anosovite-type tritantalum pentanitride, P dopant on a N site (P_N), 8f position, CN = 4 (Ta), average neighbour distance 2.12 Å / r²SCAN with HSE06 band edges (remark: a further charge may be stable) / most positive thermodynamically stable charge state: 6 e
clean m-HfO₂(1̄11), etch step *HfCl + HCl(g) → *HfCl-Cl + H (on 1 O) (HCl splitting its H-Cl bond; once the site has reacted with 1 HCl), surface area of 1.31 nm² per cell / rev-vdW-DF2//r²SCAN+rVV10 (remark: not checked against measurements) / reactant adsorption energy before reaction (negative means binding): -0.69 eV
gas-phase reaction SnH3(nPr) → SnH4 + propene / r²SCAN-D4//PBE0-D3(BJ) (remark: not checked against measurements) / ΔH_rxn at 298 K: 94.6 kJ/mol
gas-phase ligand exchange Ru(CH3)Cp(CO)2 + BH3 → RuHCp(CO)2 + BH2CH3 / r²SCAN-D4//ωB97X-D3(BJ) (remark: not checked against measurements) / enthalpy barrier at 298 K with respect to the free reactants on the singlet potential energy surface: 73.5 kJ/mol